At the transition-state theory on r2SCAN+rVV10 level, (cyclopentadienyl)tris(dimethylamido)hafnium adsorbed on a full inhibitor layer of trimethoxy(phenyl)silane (bound by SiPh(OMe)3 + H* → SiC8H11O2* + CH4O; 2.5 per nm²), less one molecule per cell, on amorphous HfO2 with 6.7 OH per nm² (1.19 nm² cell) (remark: not checked against measurements; one patch of a glass that a learned potential made; the reference layer relaxed to a lower form; with estimated vibrations) shows an Arrhenius activation energy of molecular desorption at 250 °C of 0.98 eV, a log10 of the pre-exponential for desorption of the adsorbed molecule without reaction, in s⁻¹, at 250 °C of 19.1, a log10 of the rate coefficient for molecular desorption in s⁻¹ at 150 °C of 7.4, a log10 of the rate coefficient for molecular desorption in s⁻¹ at 250 °C of 9.6 and a log10 of the rate coefficient for molecular desorption in s⁻¹ at 350 °C of 11.1. According to transition-state theory on r2SCAN+rVV10, (cyclopentadienyl)tris(dimethylamido)hafnium adsorbed on a full inhibitor layer of CF3COOH (bound by CF3COOH + OH* → C2O2F3* + H2O; 3.4 per nm²), less one molecule per cell, on amorphous SiO2 with 4.1 OH per nm² (1.45 nm² cell) (remark: not checked against measurements; one patch of a glass that a learned potential made; the slab has a lower form; with estimated vibrations) has an Arrhenius activation energy of molecular desorption at 250 °C of 0.69 eV, a log10 of the pre-exponential for desorption of the adsorbed molecule without reaction, in s⁻¹, at 250 °C of 19.1, a log10 of the rate coefficient for molecular desorption in s⁻¹ at 150 °C of 10.9 and a log10 of the rate coefficient for molecular desorption in s⁻¹ at 250 °C of 12.5.